MgGeP2 (I-42d, #122) was studied in HSE, where its formation energy equals -0.39 eV/atom. NiIn4C2 (P2_1/m, #11) was studied in r²SCAN, where its formation energy equals -0.03 eV/atom. Within r²SCAN, V3Mn4Ga (R3) is found to have a formation energy of -0.17 eV/atom. Within r2SCAN+rVV10, Mn2GeSe5 (P-1, #2) is found to have a formation energy of -0.57 eV/atom.